With GGA-PBEsol, we obtain for Y2BC3 in Imm2, No. 44 an enthalpy of formation of 0.06 eV/atom.
Calculations on Zr3NbGa2N2 in P3m1, No. 156 with GGA-PBEsol yield a lowest ω_opt(Γ) (< 0 if imaginary) of 75.67 cm^-1.
Calculations on Li2Cu in I4/mmm (on the lattice of Ag2Cu) with GGA-PBEsol yield an average DOS within approximately ±0.2 eV of the Fermi level of 0.400 states/eV per atom, a Fermi velocity averaged over the Fermi surface of 6.594 10⁵ m/s, a directionally averaged bare plasma frequency of 6.679 eV, a free-carrier plasma energy in the ab plane of 7.090 eV, a c-axis Drude plasma frequency of 5.771 eV and a directionally averaged resistivity–mean free path product of 9.611 10⁻¹⁶ Ω m².
Calculations on PtPd3Mn4 in I4/mmm (-3.6% uniaxial strain along [100]) with PBEsol+DMFT yield a largest lasting magnetic moment of any d shell in the paramagnetic regime of 3.942 Bohr magnetons and a highest instantaneous on-site magnetic moment of the d electrons of 4.033 Bohr magnetons.